First-principles data

r2SCAN meta-GGA run on 6H-perovskite Ru2LaBa3O9, neutral Ru_{i}, relative to the pure elements, supercell of 30 atoms finished: formation enthalpy = 3.0 eV
r2SCAN meta-GGA run on Pb3SSe2 in #2, neutral V_{Pb} (site 1 of 4), relative to the pure elements, supercell of 24 atoms finished: formation enthalpy = 2.5 eV
r2SCAN meta-GGA run on TiPbO3 in #11, neutral V_{O} (1-fold site), relative to the pure elements, supercell of 30 atoms finished: formation enthalpy = 5.0 eV
DFT (PBEsol) run on Ni2Co7Hf3 in #12, neutral Co_{Hf} (20-fold site), relative to the pure elements, supercell of 36 atoms finished: formation enthalpy = 3.7 eV
HSE06 hybrid DFT run on gamma-PbGe4O9, neutral V_{O} (site 5 of 5), relative to the pure elements, supercell of 28 atoms (remark: doubtful: it includes the strain energy of another functional's geometry) finished: formation enthalpy = 3.5 eV
MACE-MPA-0+D3(BJ) (machine-learned potential) run on Sr6Sn2O in P21/c, neutral O vacancy, 36-atom cell, from the pure elements finished: formation enthalpy = 6.6 eV
HSE06 hybrid DFT run on ZnRhZrMg in #216, neutral Rh_{Zr}, relative to the pure elements, supercell of 32 atoms (remark: doubtful: it includes the strain energy of another functional's geometry) finished: formation enthalpy = 0.5 eV
DFT (PBEsol) run on Y6Sb5Se in C2/m, neutral Y vacancy (site 2 of 2), 36-atom cell, from the pure elements (remark: doubtful) finished: formation enthalpy = 3.8 eV
HSE06 hybrid DFT run on Sn2Hf3S5Se5 in #156, neutral S_{Sn} (site 2 of 2), relative to the pure elements, supercell of 45 atoms (remark: doubtful: it includes the strain energy of another functional's geometry) finished: formation enthalpy = 3.0 eV
DFT-LDA run on Al4PAsSb2 in #160, neutral Sb_{Al} (next to 1 As and 3 P), relative to the pure elements, supercell of 32 atoms (remark: doubtful: it includes the strain energy of another functional's geometry) finished: formation enthalpy = 2.0 eV
WC run on Si3Ge2Sn in #1, neutral V_{Si} (site 4 of 6), relative to the pure elements, supercell of 48 atoms (remark: doubtful: it includes the strain energy of another functional's geometry) finished: formation enthalpy = 1.1 eV
HSE06 hybrid DFT run on In4AuNi in #123, neutral V_{In}, relative to the pure elements, supercell of 24 atoms (remark: doubtful: it includes the strain energy of another functional's geometry) finished: formation enthalpy = 1.4 eV
HSE06 hybrid DFT run on Mg14GaSn in P-6m2, neutral N interstitial, 32-atom cell, from the pure elements (remark: doubtful: it includes the strain energy of another functional's geometry) finished: formation enthalpy = -1.3 eV
HSE06 hybrid DFT run on Sr2ZrTiO6 in C2/m, neutral Sr vacancy, 30-atom cell, from the pure elements (remark: doubtful: it includes the strain energy of another functional's geometry) finished: formation enthalpy = 10.2 eV
DFT (PBEsol) run on LuCr4Al8 in I4/mmm, neutral H interstitial, 26-atom cell, from the pure elements finished: formation enthalpy = -0.5 eV
r2SCAN meta-GGA run on L21 InAu2Er, neutral V_{In}, relative to the pure elements, supercell of 32 atoms (remark: doubtful: it includes the strain energy of another functional's geometry) finished: formation enthalpy = 1.6 eV
vdW-DF2 run on In2AlAsSb2 in Pm, neutral In-on-Al antisite (next to 2 As and 2 Sb), 24-atom cell, from the pure elements (remark: doubtful: it includes the strain energy of another functional's geometry) finished: formation enthalpy = 0.9 eV
vdW-DF-C09 run on La2Ag3Cu2 in C2/m, neutral La vacancy, 28-atom cell, from the pure elements (remark: doubtful: it includes the strain energy of another functional's geometry) finished: formation enthalpy = 3.4 eV
r2SCAN meta-GGA run on RuTiBa2O6 in #139, neutral O_{i}, relative to the pure elements, supercell of 30 atoms finished: formation enthalpy = 2.2 eV
r2SCAN meta-GGA run on AgNi4La2Si3 in #115, neutral Si_{Ni} (site 2 of 3), relative to the pure elements, supercell of 30 atoms finished: formation enthalpy = 0.4 eV
r2SCAN meta-GGA run on Ti3Ru8Al5 in I4mm, neutral Ru vacancy (site 4 of 4), 32-atom cell, from the pure elements finished: formation enthalpy = 2.0 eV
PET-OMAD-S (machine-learned potential) run on AuPtCa2 in #38, neutral Pt_{Au}, relative to the pure elements, supercell of 24 atoms finished: formation enthalpy = 0.0 eV
PET-MAD-S 1.6 (machine-learned potential) run on InSb5Te9 in #156, neutral V_{Te} (site 3 of 9), relative to the pure elements, supercell of 45 atoms (remark: doubtful: it includes the strain energy of another functional's geometry) finished: formation enthalpy = 1.6 eV
r2SCAN meta-GGA run on NiTa in #123, neutral V_{Ni}, 32-site supercell, μ_Ni at the Ni-rich limit finished: formation enthalpy = 2.3 eV
r2SCAN meta-GGA run on NiSc7I12 in #148, neutral I_{i}, relative to the pure elements, supercell of 40 atoms finished: formation enthalpy = 0.8 eV
r2SCAN meta-GGA run on In3GaP4 in I-42m, neutral In interstitial, 32-atom cell, from the pure elements finished: formation enthalpy = 3.9 eV
DFT (PBEsol) run on Sn2InAu2Sb in #160, neutral V_{Sb}, relative to the pure elements, supercell of 24 atoms finished: formation enthalpy = 0.4 eV
MACE-MPA-0 (machine-learned potential) run on NiSr2Si3 in #25, neutral Si_{Ni}, relative to the pure elements, supercell of 24 atoms finished: formation enthalpy = 0.4 eV
r2SCAN+D3(BJ)+SOC run on ordered Si0.5Sn0.5 in #156, neutral V_{Si} (site 1 of 4), 32-site supercell, μ_Sn at the Sn-rich limit (remark: doubtful: it includes the strain energy of another functional's geometry) finished: formation enthalpy = 1.9 eV
HSE06 hybrid DFT run on ordered In0.2Ga0.8As in #119, neutral V_{As} (site 2 of 3), relative to the pure elements, supercell of 30 atoms (remark: doubtful: it includes the strain energy of another functional's geometry) finished: formation enthalpy = 3.7 eV
r2SCAN+SOC run on Sc4InGeC2 in P-6m2, neutral Sc-on-Ge antisite, 32-atom cell, from the pure elements (remark: doubtful: it includes the strain energy of another functional's geometry) finished: formation enthalpy = 1.8 eV
rVV10 run on CdSn2S3 in Imm2, neutral Cd vacancy, 30-atom cell, from the pure elements finished: formation enthalpy = 1.5 eV